MoIr2Co [Ama2] by DFT (r2SCAN) -> formation energy -0.23 eV per atom
MoPt3 [Pm-3m] by DFT (PBEsol) -> density of states within about 0.4 eV of the Fermi level 1.118 states/eV per atom, spin polarisation near the Fermi level 14.32 %, largest spin moment on one atom 1.219 μB
CdHgC2N4 [R-3m], 2 + 2 superlattice by hybrid DFT (HSE06) -> formation energy 0.31 eV per atom
Ni3HgAlGa [Pmmm], 1 + 1 superlattice by DFT-LDA -> density of states within about 0.4 eV of the Fermi level 0.476 states/eV per atom
Mn2Co2SiGe [P-6m2], 1 + 1 superlattice by hybrid DFT (HSE06) (remark: doubtful: it includes the strain energy of another functional's geometry) -> formation energy -0.11 eV per atom
K2Al2SeS3 [Cm] by PET-OMAD-S+D3(BJ) (machine-learned potential) -> formation energy -1.29 eV per atom
FeCoPt6 [Fm-3m], 1 + 1 superlattice by DFT (r2SCAN) -> density of states within about 0.4 eV of the Fermi level 0.736 states/eV per atom, spin polarisation near the Fermi level -17.35 %, largest spin moment on one atom 3.523 μB, orbital moment of the most magnetic element 0.085 μB
LaYZn2As2O2 [P4mm], 1 + 1 superlattice by LDA+U -> bulk modulus 85 GPa
ZrTaV2Ge2 [P4mm] by AM05 (remark: doubtful: it includes the strain energy of another functional's geometry) -> formation energy -0.58 eV per atom
Pd3Se [Cmcm] by PET-MAD-S 1.6 (machine-learned potential) -> bulk modulus 119 GPa
Y2TaNbO8 [I-4], 1 + 1 superlattice by DFT (PBEsol) (remark: doubtful) -> hole mass (harmonic mean over directions) 1.933 m_e
zinc tin trioxide, atomically thin sheet, two layers, turned 180°, O over a deeper O by HSE06+D3(BJ) (remark: doubtful) -> ionization energy 6.23 eV
Sr2SbBr [R-3m] by PBEsol+D3 -> volume 34.4 Å³ per atom
SiGe [P21], 2 + 2 superlattice by DFT (PBEsol) -> calculated band gap 0.52 eV; vs expt.: Si0.5Ge0.5 (alloy, amorphous): optical gap = 1.45 eV (film, hydrogenated a-Si,Ge:H, about 50 at.% Ge, glow discharge, Tauc plot)
Rb2InGaAs2H2 [P3m1], 1 + 1 superlattice by hybrid DFT (HSE06) -> density 4.208 g/cm³, mean distance to the nearest neighbour 2.211 Å, lattice constant a 4.224 Å, lattice constant c 12.96 Å, mean distance from Ga to its nearest neighbour 1.638 Å, mean distance from In to its nearest neighbour 1.830 Å
LiNbFePb [F-43m] by DFT (PBEsol) -> hole mass (harmonic mean over directions) 0.930 m_e
Hg3ZnSeSTe2 [P3m1], 1 + 1 superlattice by Stillinger-Weber (force field) -> bulk modulus 52 GPa
Ta5V5Cu2 [Pmma], 2 + 2 superlattice by DFT (r2SCAN) -> density 11.78 g/cm³, mean distance to the nearest neighbour 2.554 Å, lattice constant a 4.524 Å, lattice constant b 9.143 Å, lattice constant c 8.772 Å, mean distance from V to its 14 nearest neighbours 2.832 Å
FrCsPtH2 [P4/nmm], 4 + 4 superlattice by vdW-DF2 -> volume 29.5 Å³ per atom
A15 V3Sn by hybrid DFT (HSE06) -> formation energy -0.15 eV per atom; vs expt.: formation enthalpy = -66.9 kJ/mol (cubic, 298 K)
IrCd4 [Ccce] by DFT (PBEsol) -> formation energy 0.24 eV per atom
NbAlCo4 [Pmma], 2 + 2 superlattice by PET-OMat-S (machine-learned potential) -> bulk modulus 184 GPa
NbWGa [I4mm] by DFT (r2SCAN) -> reflectance at 589 nm 51.34 %, refractive index at 589 nm 3.933, refractive index at 193 nm 2.128, extinction coefficient at 193 nm 2.903
Ti2Pd3Pt3 [R-3m], 1 + 1 superlattice by LAK (remark: doubtful: the average over energy may be far from the value at the Fermi level itself, and can even change the other way) -> density of states within about 0.4 eV of the Fermi level 0.614 states/eV per atom